Simulation summary

DFT-HSE06 gives K2SrTa2O7 (I4/mmm) a net spin moment of 0.00 μB/atom.
r2SCAN+rVV10 gives Rb2SiAs2 (Ibam) a net spin moment of 0.00 μB/atom.
DFT-r2SCAN gives AgAu4In (C2/m) a net spin moment of 0.00 μB/atom.
DFT-HSE06 predicts that ZnPo (F-43m) has a net spin moment of 0.00 μB/atom.
DFT-r2SCAN gives PaIn (P-6m2) a net spin moment of 0.00 μB/atom.
r2SCAN+rVV10 gives Y2HfO5 (Cmcm) a net spin moment of 0.00 μB/atom.
r2SCAN+rVV10 gives calcite-type AlBO3 a net spin moment of 0.00 μB/atom.
r2SCAN+rVV10 gives CuGaSeS (Cc) a net spin moment of 0.00 μB/atom.
HSE06+D3 gives LiP5 (Pna21) a net spin moment of 0.00 μB/atom.
r2SCAN+rVV10 gives BaSrMgP2 (Cmc21) a net spin moment of 0.00 μB/atom.
r2SCAN+rVV10 gives PbZrO4 (Cmmm) a net spin moment of 0.00 μB/atom.
DFT-r2SCAN gives Cu2Mn3O8 (C2/m) a net spin moment of 0.00 μB/atom.
DFT-r2SCAN gives Cr2Pt2AlGe (P-6m2) a net spin moment of 0.00 μB/atom.
DFT-r2SCAN gives CuGeON (Pmc21) a net spin moment of 0.00 μB/atom.
DFT-r2SCAN predicts that Th2NiC2 (I4/mmm) has a net spin moment of 0.00 μB/atom.
HSEsol predicts that chalcopyrite BeSiAs2 has a net spin moment of 0.00 μB/atom.
DFT-r2SCAN gives CaLaMnTaO6 (Pc) a net spin moment of 0.00 μB/atom.
DFT-r2SCAN gives FeNb3S6 (P6322) a net spin moment of 0.00 μB/atom.
DFT-r2SCAN gives Mo3B (Cmcm) a net spin moment of 0.00 μB/atom.
DFT-r2SCAN predicts that Zr2NiSi (Amm2) (remark: the magnetic order is undecided) has a net spin moment of 0.19 μB/atom.
r2SCAN+rVV10 gives Ge2AsTe3 (Immm) a net spin moment of 0.00 μB/atom.
DFT-HSE06 gives GaAl2P3 (P3m1) a net spin moment of 0.00 μB/atom.
rev-vdW-DF2 gives SrSbSe2F (P4/nmm) a net spin moment of 0.00 μB/atom.
DFT-r2SCAN gives Mn6Zn2CN (P4/mmm) (remark: the magnetic order is undecided) a net spin moment of 0.58 μB/atom.